Simulation summary

When Y-substituted polar orthorhombic Hf0.5Zr0.5O2 with Y on 12.5% of cation sites and 3.12% of the O sites vacant to compensate it (coherently strained (111) film, 0% biaxial, disorder represented by one Hf14Zr14Y4O62 quasirandom cell, single ferroelectric domain, 1-axis long, 3-axis parallel to the fluorite-referenced polarization) is calculated with r²SCAN+rVV10 (remark: not checked against measurements), the piezoelectric charge constant d33,f of a clamped film, perpendicular to the film plane is 0.24 pm/V.
When a regular N atom near the interface of nitrided SiO2 on the polar faces of 4H-SiC (1.1 Å into the amorphous SiO2 from interface 1, the Si face, (0001), of 4H-SiC against nitrided SiO2, total charge +1, reaction: H in a bond of the channel → H on the interface's N) is calculated with HISS + transition-state theory with a kT/h prefactor (remark: one path at one site in one model; not checked against measurements), the order of magnitude, log10(k/s⁻¹), of the forward rate with zero-point vibrational energy correction at 125 °C is 7.0 and the order of magnitude, log10(k/s⁻¹), of the forward rate with zero-point vibrational energy correction at 400 °C is 9.7.